Calculated properties

r2SCAN with spin-orbit coupling gives KGeI3 (potassium germanium iodide) (Cc) a r2SCAN VBM valley splitting of 10 meV.
r2SCAN with spin-orbit coupling predicts that Rb3SnBiH2 (R3m) has a r2SCAN VBM valley splitting of 0.000 meV.
r2SCAN with spin-orbit coupling predicts that HfS2 (Fd-3m) has a r2SCAN VBM valley splitting of 0.000 meV.
r2SCAN with spin-orbit coupling gives RbZn2AsTe (I4mm) a r2SCAN VBM valley splitting of 0.000 meV.
r2SCAN with spin-orbit coupling gives ordered PtSe0.25S0.75 (P-4m2) a r2SCAN VBM valley splitting of 0.000 meV.
r2SCAN with spin-orbit coupling gives SrZn2As2 (P-3m1) a r2SCAN VBM valley splitting of 0.000 meV.
r2SCAN with spin-orbit coupling gives AgGe2SbTe4 (R3m) a r2SCAN VBM valley splitting of 0.000 meV.
r2SCAN with spin-orbit coupling predicts that Li3YBi2 (Pmn21) has a r2SCAN VBM valley splitting of 0.000 meV.
r2SCAN with spin-orbit coupling gives ZnSb2 (P4_32_12) a r2SCAN VBM valley splitting of 0.000 meV.
r2SCAN with spin-orbit coupling predicts that LiZnI7 (P1) has a r2SCAN VBM valley splitting of 0.000 meV.
r2SCAN with spin-orbit coupling gives ordered BaHf0.5Zr0.5O3 (Fm-3m) a r2SCAN VBM valley splitting of 0.000 meV.
r2SCAN with spin-orbit coupling predicts that TlIn3I2Br2 (Pmm2) has a r2SCAN VBM valley splitting of 0.000 meV.